DFT (PBEsol) predicts that Zn₆SeS₂Te₃ in P31m, no. 157 has a formation energy of -0.53 eV/atom. DFT (PBE) predicts that HfZrTiSiO₈ in I4̄m2, no. 119 has a formation energy of -3.18 eV/atom. DFT (LDA) predicts that NbSSe in P-3m1 (remark: doubtful: it includes the strain energy of another functional's geometry) has a formation energy of -1.07 eV/atom. RPBE predicts that Pb₆S₅Se in C2/m, no. 12 (remark: doubtful: it includes the strain energy of another functional's geometry) has a formation energy of -0.50 eV/atom. DFT (PBEsol) predicts that Pd₂GeSi in Pmn2₁, no. 31 (remark: doubtful: it includes the strain energy of another functional's geometry) has a formation energy of -0.55 eV/atom. PBE+D3(BJ) gives a two-dimensional (2D) nanosheet of BiSbSeTe₂ in C2/m, no. 12 (thickness 1 layer) a formation energy of -0.16 eV/atom. SevenNet-0+D3(BJ) (machine-learned potential) predicts that GaAlN₂ in P4/mmm, no. 123 has a formation energy of -0.83 eV/atom. PBE+D3(BJ) gives a two-dimensional (2D) nanosheet of In₃GaTeSe₃ in Cm, no. 8 (thickness 1 layer) a formation energy of -0.36 eV/atom. PET-OMat-S (machine-learned potential) gives SnGeSTe in R3m a formation energy of -0.24 eV/atom. PW91 gives Zn₂TeSe in Pmc2₁, no. 26 a formation energy of -0.50 eV/atom. rVV10 gives Ti₄PdPt₃Si₄ in P4̄3m, no. 215 (remark: doubtful: it includes the strain energy of another functional's geometry) a formation energy of -0.76 eV/atom. DFT (PBE) gives Sr₂HfZrO₆ in C2/m, no. 12 a formation energy of -3.31 eV/atom.